Task: estimate the DFT (PBE) result for Al2Ni3Pt3 in Pmmm (+2.4% biaxial strain in the (001) plane).
Answer: mean density of states in a window of roughly ±0.4 eV centred on EF 0.765 states/eV per atom, degree of spin polarisation around EF -29.87 % and maximum spin magnetic moment on a single atom 0.405 μB

Task: estimate the PBE+D3(BJ) result for a sheet of TaSSe in R3m (3 layers).
Answer: mean density of states in a window of roughly ±0.2 eV centred on EF 0.760 states/eV per atom